Q: What does DFT (LDA) give for Zn₂Sn₃Mg₃O₈ (P4mm, tetragonal)?
A: The calculated electronic band gap is 0.5 eV.

Task: estimate the DFT-r2SCAN result for TiGeO₄ (Cmmm, orthorhombic).
Answer: volume per atom 10 A^3/atom